| formula | system | method | remark | bond length W-H [Å] | shortest bond length W-W [Å] | longest bond length W-W [Å] |
|---|---|---|---|---|---|---|
| bare W(110) slab | surface W atom (bonded to H and 10 W; level with the adsorbate-free surface's top heavy atom; one of 3 alike) beside reacted Ta(NMe2)5 (split into C8H24N4Ta (on W) and C2H6N (on W)), adsorbate coverage of 0.88 per nm² | r2SCAN+rVV10 | other products may be lower | 2.21 | 2.66 | 3.17 |